We ran DFT-HSE06 on ZnCa2AsN (Imma) and found that its calculated density is 4.22 g/cc and its formation energy with respect to competing phases is 64 meV atom⁻¹.

When V6SiAs (Pm-3) is calculated with DFT-r2SCAN, the calculated density is 6.56 g/cc, the formation energy with respect to competing phases is -6 meV atom⁻¹, the cohesive energy of the solid is 4.97 eV/atom and the N(E_F) is 1.11 per eV per atom.

When MgCuO2 (Cmme) is calculated with DFT-r2SCAN, the calculated density is 5.28 g/cc, the formation energy with respect to competing phases is 38 meV atom⁻¹ and the cohesive energy of the solid is 4.66 eV/atom.

We ran DFT-r2SCAN on PtSrSi (P213) and found that its calculated density is 7.49 g/cc, its formation energy with respect to competing phases is -153 meV atom⁻¹, its cohesive energy of the solid is 5.14 eV/atom and its N(E_F) is 0.17 per eV per atom.

When USe2Br2 (P-1) is calculated with r2SCAN+rVV10, the calculated density is 5.93 g/cc, the formation energy with respect to competing phases is -23 meV atom⁻¹ and the cohesive energy of the solid is 4.19 eV/atom.

We ran DFT-r2SCAN on HfSc4N4 (R-3m) and found that its calculated density is 5.92 g/cc, its formation energy with respect to competing phases is 42 meV atom⁻¹, its cohesive energy of the solid is 6.54 eV/atom and its N(E_F) is 0.36 per eV per atom.

We ran DFT-r2SCAN on Lu5Se4 (R-3m) and found that its calculated density is 9.40 g/cc, its formation energy with respect to competing phases is 55 meV atom⁻¹, its cohesive energy of the solid is 5.08 eV/atom and its N(E_F) is 0.48 per eV per atom.

In the lab, HgSe (F-43m) shows a density of 8.25 g/cm³ (300 K) and a cohesive energy of 80 kcal/mol. When wurtzite HgSe is calculated with r2SCAN+rVV10, the calculated density is 8.00 g/cc, the formation energy with respect to competing phases is 29 meV atom⁻¹, the cohesive energy of the solid is 1.95 eV/atom and the N(E_F) is 0.01 per eV per atom.

When Sc2AsSe (C2/m) is calculated with DFT-r2SCAN, the calculated density is 4.95 g/cc, the formation energy with respect to competing phases is 7 meV atom⁻¹, the cohesive energy of the solid is 5.12 eV/atom and the N(E_F) is 0.41 per eV per atom.

We ran r2SCAN+rVV10 on BeGeAsP (Cc) and found that its calculated density is 4.22 g/cc, its formation energy with respect to competing phases is 3 meV atom⁻¹ and its cohesive energy of the solid is 3.93 eV/atom.

When Zn4Ni3Li2 (P-3m1) is calculated with DFT-r2SCAN, the calculated density is 7.03 g/cc, the formation energy with respect to competing phases is 40 meV atom⁻¹, the cohesive energy of the solid is 2.74 eV/atom and the N(E_F) is 0.43 per eV per atom.

When stillwellite-type NdSiBO5 (P31) is calculated with r2SCAN+rVV10, the calculated density is 4.94 g/cc and the formation energy with respect to competing phases is -23 meV atom⁻¹.

We ran DFT-r2SCAN on BaB2Se6 (Cmce) and found that its calculated density is 4.55 g/cc, its formation energy with respect to competing phases is 4 meV atom⁻¹ and its cohesive energy of the solid is 3.98 eV/atom.

We ran DFT-r2SCAN on GaBiTeO6 (P-31c) and found that its calculated density is 7.21 g/cc, its formation energy with respect to competing phases is -19 meV atom⁻¹ and its cohesive energy of the solid is 4.20 eV/atom.

Measurements on ZrPbO3 (Pbam) find a density of 8.3 g/cm³. We ran DFT-r2SCAN on ZrPbO3 (Amm2) and found that its calculated density is 7.84 g/cc, its formation energy with respect to competing phases is 41 meV atom⁻¹ and its cohesive energy of the solid is 6.11 eV/atom.

We ran DFT-r2SCAN on Hf4C3N (C2/m) and found that its calculated density is 12.91 g/cc, its formation energy with respect to competing phases is 1 meV atom⁻¹, its cohesive energy of the solid is 7.98 eV/atom and its N(E_F) is 0.15 per eV per atom.

We ran DFT-r2SCAN on ZnMg3Te4 (P-43m) and found that its calculated density is 4.15 g/cc, its formation energy with respect to competing phases is 15 meV atom⁻¹ and its cohesive energy of the solid is 2.88 eV/atom.

When Ga2GeTe (I-42d) is calculated with DFT-r2SCAN, the calculated density is 5.32 g/cc, the formation energy with respect to competing phases is -19 meV atom⁻¹ and the cohesive energy of the solid is 3.20 eV/atom.

When Mn2ZnN (Cmcm) is calculated with DFT-r2SCAN, the calculated density is 6.67 g/cc, the formation energy with respect to competing phases is 16 meV atom⁻¹, the cohesive energy of the solid is 3.57 eV/atom and the N(E_F) is 0.22 per eV per atom.

When Sc6O (P-31m) is calculated with r2SCAN+rVV10, the calculated density is 3.27 g/cc, the formation energy with respect to competing phases is 17 meV atom⁻¹, the cohesive energy of the solid is 4.94 eV/atom and the N(E_F) is 0.79 per eV per atom.

When Ag4SrGe2 (Cmmm) is calculated with DFT-r2SCAN, the calculated density is 7.74 g/cc, the formation energy with respect to competing phases is 35 meV atom⁻¹, the cohesive energy of the solid is 3.23 eV/atom and the N(E_F) is 0.33 per eV per atom.

When Bi2Pd3Se2 (C2/m) (NSP calculation) is calculated with r2SCAN+rVV10, the calculated density is 9.76 g/cc, the cohesive energy of the solid is 3.79 eV/atom and the N(E_F) is 0.281 per eV per atom.

In the lab, WTe2 (Pmn21) shows a density of 9.43 g/cm³. When 2H-WTe2 (P63/mmc) is calculated with vdW-DF-cx, the calculated density is 9.81 g/cc and the formation energy with respect to competing phases is 22 meV atom⁻¹.

When Sn3Te2Se (P-3m1) is calculated with DFT-r2SCAN, the calculated density is 6.27 g/cc, the formation energy with respect to competing phases is 23 meV atom⁻¹, the cohesive energy of the solid is 3.11 eV/atom and the N(E_F) is 0.00 per eV per atom.

We ran r2SCAN+U on SrV2(P2O7)2 (P-1) and found that its calculated density is 3.44 g/cc and its formation energy with respect to competing phases is -20 meV atom⁻¹.

When GaZn3TlO6 (R3m) is calculated with DFT-r2SCAN, the calculated density is 7.05 g/cc, the formation energy with respect to competing phases is 28 meV atom⁻¹ and the cohesive energy of the solid is 3.93 eV/atom.

When MgBe2Se3 (Cc) is calculated with r2SCAN+rVV10, the calculated density is 3.91 g/cc, the formation energy with respect to competing phases is 53 meV atom⁻¹ and the cohesive energy of the solid is 4.01 eV/atom.

We ran r2SCAN+rVV10 on AgSbS (Pnma) and found that its calculated density is 5.45 g/cc, its formation energy with respect to competing phases is 72 meV atom⁻¹ and its cohesive energy of the solid is 3.12 eV/atom.

We ran DFT-r2SCAN on SrTa2N4 (Cmcm) and found that its calculated density is 9.57 g/cc, its formation energy with respect to competing phases is 3 meV atom⁻¹ and its cohesive energy of the solid is 6.57 eV/atom.

We ran DFT-r2SCAN on Cd2Mn3O8 (C2/m) and found that its calculated density is 5.90 g/cc, its formation energy with respect to competing phases is -39 meV atom⁻¹ and its cohesive energy of the solid is 4.51 eV/atom.

When ZrCu3Si2 (C2/m) is calculated with r2SCAN+rVV10, the calculated density is 6.74 g/cc, the formation energy with respect to competing phases is 36 meV atom⁻¹, the cohesive energy of the solid is 5.08 eV/atom and the N(E_F) is 0.25 per eV per atom.

When In4HgTe3 (C2/m) is calculated with r2SCAN+rVV10, the calculated density is 6.36 g/cc, the formation energy with respect to competing phases is 101 meV atom⁻¹, the cohesive energy of the solid is 2.59 eV/atom and the N(E_F) is 0.06 per eV per atom.